SrAg3Al2 (P6/mmm), Pd substituting for Ag, 1 in 18; r2SCAN; density of states within about 0.4 eV of the Fermi level 0.428 states/eV per atom
Ta<sub>5</sub>Ti (P2<sub>1</sub>/m); HSE06; density of states within about 0.4 eV of the Fermi level 1.135 states/eV per atom
Cu<sub>3</sub>Ga<sub>4</sub>PdY<sub>2</sub> (C222); r2SCAN+D3(BJ)-ATM+SOC; density of states within about 0.4 eV of the Fermi level 0.462 states/eV per atom
C<sub>3</sub>Hf<sub>3</sub>N<sub>2</sub>Zr<sub>2</sub> (Cm), S atom occupying a C lattice site (site 1 of 3), 1/9 substitution; r2SCAN; density of states within about 0.4 eV of the Fermi level 0.197 states/eV per atom
IrSc<sub>6</sub>Te<sub>2</sub> (P-62m); PBEsol; density of states within about 0.4 eV of the Fermi level 1.029 states/eV per atom
C<sub>2</sub>Nb<sub>4</sub>SnZn (P-6m2); TM; density of states within about 0.4 eV of the Fermi level 0.498 states/eV per atom
Al<sub>2</sub>InP<sub>2</sub>Sb (P3m1); r2SCAN-L (remark: doubtful: the average over energy may be far from the value at the Fermi level itself, and can even change the other way); density of states within about 0.4 eV of the Fermi level 0.117 states/eV per atom
Mo<sub>13</sub>Ta<sub>3</sub> (Amm2), Sc atom occupying a Ta lattice site (site 1 of 2), 1/6 substitution; r2SCAN; density of states within about 0.4 eV of the Fermi level 0.516 states/eV per atom
AgPt<sub>5</sub> (P4/mmm), neutral vacant Ag site, 24-atom supercell; HSE06; density of states within about 0.4 eV of the Fermi level 0.942 states/eV per atom
HfMgSc<sub>2</sub> (P4/mmm), neutral antisite Hf on the Mg sublattice, 48-atom supercell; optB88-vdW; density of states within about 0.4 eV of the Fermi level 1.165 states/eV per atom
4Hb-Se<sub>2</sub>Ta (P6<sub>3</sub>/mmc); rVV10; density of states within about 0.4 eV of the Fermi level 0.584 states/eV per atom
ZrAuZn2 (F-43m), Al substituting for Zn (next to 4 Au and 4 Zn), 1 in 16; AM05; density of states within about 0.4 eV of the Fermi level 0.358 states/eV per atom
Ir<sub>3</sub>Zn<sub>2</sub> (R-3m), Au atom occupying a Zn lattice site, 1/14 substitution; LDA; density of states within about 0.4 eV of the Fermi level 0.741 states/eV per atom
Hf2PdSb3 (P-4m2), Pt substituting for Pd, 1 in 4; PBEsol; density of states within about 0.4 eV of the Fermi level 0.545 states/eV per atom
B<sub>2</sub>Ta<sub>3</sub> (P4/mbm), Cd atom occupying a Ta lattice site (6-fold site), 1/24 substitution; HSE06; density of states within about 0.4 eV of the Fermi level 0.246 states/eV per atom
MgSc3In2 (P-3m1); r2SCAN+D3(BJ); density of states within about 0.4 eV of the Fermi level 0.670 states/eV per atom